With DFT (r2SCAN), we obtain for InNb3S6 (space group P6322) a magnetic moment of 0.00 μB/atom.
With DFT (r2SCAN), we obtain for Mg7B10O2 (space group R-3m, no. 166) a magnetic moment of 0.00 μB/atom.
Calculations on Au3Be4 (space group R-3, no. 148) with revTPSS yield a magnetic moment of 0.00 μB/atom.
Calculations on ThVN3 (space group R3c) with DFT (r2SCAN) yield a magnetic moment of 0.00 μB/atom.
With DFT (r2SCAN), we obtain for WRuB4 (space group Pmma) a magnetic moment of 0.00 μB/atom.
Calculations on RbK2InAs2 (space group Pbcm, no. 57) with r2SCAN+rVV10 yield a magnetic moment of 0.00 μB/atom.
Calculations on BeB2S4 (space group I-4) with hybrid DFT (HSE06) yield a magnetic moment of 0.00 μB/atom.
Calculations on Pd4ZnAl3 (space group R3, no. 146) with DFT (r2SCAN) yield a magnetic moment of 0.00 μB/atom.
Calculations on LuPdCu3Sn (space group R3m, no. 160) with DFT (r2SCAN) yield a magnetic moment of 0.00 μB/atom.
Calculations on Te5Se (space group I4/mmm) with r2SCAN+rVV10 yield a magnetic moment of 0.00 μB/atom.
With DFT (r2SCAN), we obtain for Ta2BeB2 (space group P4/mbm, no. 127) a magnetic moment of 0.00 μB/atom.
With r2SCAN+U, we obtain for Mn7FeO16(NO2) (space group P1, no. 1) a magnetic moment of 0.00 μB/atom.
With r2SCAN+rVV10, we obtain for Li2InGa2Ge2As (space group P3m1) a magnetic moment of 0.00 μB/atom.
Calculations on Lu2ZrN3 (space group I4/mmm, no. 139) with DFT (r2SCAN) yield a magnetic moment of 0.00 μB/atom.
Calculations on BeGaAlO4 (space group Pnma, no. 62) with DFT (r2SCAN) yield a magnetic moment of 0.00 μB/atom.
With DFT (r2SCAN), we obtain for Ta3VC4 (space group Cmmm) a magnetic moment of 0.00 μB/atom.
With hybrid DFT (HSE06), we obtain for LiCdTiNbO6 (space group Pc, no. 7) a magnetic moment of 0.00 μB/atom.
Calculations on monoclinic ZnAs2 with DFT (r2SCAN) yield a magnetic moment of 0.00 μB/atom.
Calculations on CuPN2 (space group I-42d) with r2SCAN+rVV10 yield a magnetic moment of 0.00 μB/atom.
Calculations on MgVSiO4 (space group Imma, no. 74) with r2SCANh yield a magnetic moment of 0.00 μB/atom.
Calculations on Tl4Te2SeS (space group Pmc21, no. 26) with optB86b-vdW yield a magnetic moment of 0.00 μB/atom.
Calculations on Hf2Zr3Ir3 (space group P63/mcm, no. 193) with DFT (PBEsol) yield a magnetic moment of 0.00 μB/atom.
Calculations on NiAu2O4 (space group I4/mmm, no. 139) with r2SCAN+U yield a magnetic moment of 0.00 μB/atom.
Calculations on Ca2Ag6B (space group Fm-3m, no. 225) with DFT (PBEsol) yield a magnetic moment of 0.00 μB/atom.
With r2SCAN+D4, we obtain for W2Si3As3S4 (space group P312) a magnetic moment of 0.00 μB/atom.
Calculations on LiInPb2 (space group P4/mmm, no. 123) with DFT (r2SCAN) yield a magnetic moment of 0.00 μB/atom.
With r2SCAN+U, we obtain for MgFeV2O7 (space group Cc) a magnetic moment of 0.00 μB/atom.
Calculations on LaScO3 (space group P42mc, no. 105) with DFT (r2SCAN) yield a magnetic moment of 0.00 μB/atom.
Calculations on TmOs2Si2 (space group I4/mmm, no. 139) with DFT (r2SCAN) (remark: 4f moments left out) yield a magnetic moment of 0.00 μB/atom.
Calculations on Zr2Ti2Nb5Pb (space group P4/mmm, no. 123) with DFT (r2SCAN) yield a magnetic moment of 0.00 μB/atom.
With DFT (r2SCAN), we obtain for ScNi4In (space group F-43m, no. 216) a magnetic moment of 0.00 μB/atom.
With DFT (PBEsol), we obtain for ordered Zr0.75Ti0.25N (space group P-6m2, no. 187) a magnetic moment of 0.00 μB/atom.